Calculated properties

Compound; Space group; Method; E_f [eV per atom]
Mg2LaSc3Zr2O2; Fmmm; MACE-MPA-0 (machine-learned potential); -1.2
intermetallic TaRu2Ti; Fm-3m, cubic; DFT (r2SCAN); -0.6